fluorinated monoclinic HfO2(-111), with 18.3 F per nm², Zr atom (bonded to 4 N, and to 2 F of the surface) of intact adsorbed Zr(NMe2)4, coverage 0.76 per nm² by r2SCAN ΔSCF on r2SCAN+rVV10 geometries (remark: not checked against measurements; the surface is metastable, as it has a lower form; a bond of the surface opens; less sure for a transition metal in a compound) => Zr 3d5/2 core-level shift vs. Zr bonded to 4 N in gas-phase Zr(NMe2)4 2.58 eV, initial-state part of the Zr 3d5/2 shift (relative to Zr bonded to 4 N in gaseous Zr(NMe2)4) 3.54 eV, final-state (screening) part of the Zr 3d5/2 shift (relative to Zr bonded to 4 N in gaseous Zr(NMe2)4) -0.96 eV